First-principles data

Calculations on Al2ScTaO7 (aluminum scandium tantalum oxide) (#65) with MACE-MPA-0 (machine-learned potential) yield a lowest zone-centre optic mode frequency (negative when imaginary) of -313.6 cm^-1.

With PET-MAD-S 1.6 (machine-learned potential), we obtain for Li2AgVO4 (lithium silver vanadium oxide) (#187) a lowest zone-centre optic mode frequency (negative when imaginary) of -139.3 cm^-1.

With SevenNet-0 (machine-learned potential), we obtain for GeSi3 (Imm2) a lowest zone-centre optic mode frequency (negative when imaginary) of 95.57 cm^-1.

With DFT-r2SCAN, we obtain for ScPtSb (scandium platinum antimonide) (#216) (fixed ScNiSb cell) a lowest zone-centre optic mode frequency (negative when imaginary) of 200.2 cm^-1.

Calculations on α-Ti (#194) (under biaxial strain of -0.5% in the (0001) plane) with MACE-MPA-0 (machine-learned potential) yield a lowest zone-centre optic mode frequency (negative when imaginary) of 112.5 cm^-1.

Calculations on MgAl2TiO6 (magnesium aluminum titanium oxide) (#148) with DFT-PBEsol yield a lowest zone-centre optic mode frequency (negative when imaginary) of 185.2 cm^-1, a mean clamped-ion dielectric constant of 4.308, a n_∞ (orientational average) of 2.075 and a signed birefringence (n_ε − n_ω) of 0.274.

Calculations on Sc2InGaN4 (P2/m) with DFT-PBEsol yield a lowest zone-centre optic mode frequency (negative when imaginary) of 90.93 cm^-1, a mean clamped-ion dielectric constant of 9.147 and a n_∞ (orientational average) of 3.025.

Calculations on Ti3PtSi4 (titanium platinum silicide) (#6) with PET-OMat-S (machine-learned potential) yield a lowest zone-centre optic mode frequency (negative when imaginary) of 79.45 cm^-1.

With PET-OMAD-S (machine-learned potential), we obtain for In4Al2P5Sb (Pm) a lowest zone-centre optic mode frequency (negative when imaginary) of 40.04 cm^-1.

With DFT-PBEsol, we obtain for normal spinel Mg2SnO4 (Fd-3m) (at 10 GPa) a lowest zone-centre optic mode frequency (negative when imaginary) of 154.5 cm^-1, a mean clamped-ion dielectric constant of 3.760, a n_∞ (orientational average) of 1.939 and a signed birefringence (n_ε − n_ω) of 0.000.

Calculations on RuPdIr2Ge4 (ruthenium palladium iridium germanide) (#6) with SevenNet-0 (machine-learned potential) (remark: doubtful: it relaxed to a cell whose proportions differ from the given one's by over 8%) yield a lowest zone-centre optic mode frequency (negative when imaginary) of 47.90 cm^-1.

With DFT-PBEsol, we obtain for ordered In0.5Ga0.5As (#156) (+1.6% biaxial strain in (0001), no Poisson relaxation) a lowest zone-centre optic mode frequency (negative when imaginary) of 36.82 cm^-1.

With PET-OMat-S (machine-learned potential), we obtain for the Co-Ni-Ag compound Co10NiAg (#156) a lowest zone-centre optic mode frequency (negative when imaginary) of 32.47 cm^-1.

Calculations on As1 Sc1 Se2 Te1 (#160) with r2SCAN+rVV10 yield a lowest zone-centre optic mode frequency (negative when imaginary) of 44.46 cm^-1.

Calculations on the Ir-Al compound IrAl2 (#225) with PET-OMat-S (machine-learned potential) yield a lowest zone-centre optic mode frequency (negative when imaginary) of 231.1 cm^-1.

With PET-OMat-S (machine-learned potential), we obtain for YPtSb (F-43m) (-1% biaxial strain in the (001) plane) a lowest zone-centre optic mode frequency (negative when imaginary) of 124.9 cm^-1.

With DFT-PBEsol, we obtain for O4 Sb1 Ta1 (#65) a lowest zone-centre optic mode frequency (negative when imaginary) of -190.4 cm^-1.

Calculations on ordered Ge0.75Si0.25 (#164) (ε_[0001] = +1.6%, uniaxial) with DFT-PBE yield a lowest zone-centre optic mode frequency (negative when imaginary) of 55.53 cm^-1.

With PET-OMAD-S (machine-learned potential), we obtain for Sc2AlN3 (scandium aluminum nitride) (#12) a lowest zone-centre optic mode frequency (negative when imaginary) of 173.1 cm^-1.

Calculations on ScGaAl2O6 (R3) with DFT-PBE yield a lowest zone-centre optic mode frequency (negative when imaginary) of 180.9 cm^-1, a mean clamped-ion dielectric constant of 4.005, a n_∞ (orientational average) of 2.001 and a signed birefringence (n_ε − n_ω) of -0.025.

Calculations on PdAuAgIn (F-43m) with MACE-MPA-0 (machine-learned potential) yield a lowest zone-centre optic mode frequency (negative when imaginary) of 95.31 cm^-1.

With DFT-r2SCAN, we obtain for wurtzite InN (P63mc) a lowest zone-centre optic mode frequency (negative when imaginary) of 86.51 cm^-1.

With rVV10, we obtain for RuAl2 (P-3m1) (on the lattice of CoAl2) (remark: doubtful: differences from other cells or methods may come from unequal k-meshes, smearings or other settings) a lowest zone-centre optic mode frequency (negative when imaginary) of 181.3 cm^-1.

Calculations on a two-dimensional structure of ordered GeS0.5Se0.5 (+2.4% in-plane biaxial strain) with DFT-PBE yield a lowest zone-centre optic mode frequency (negative when imaginary) of 78.27 cm^-1.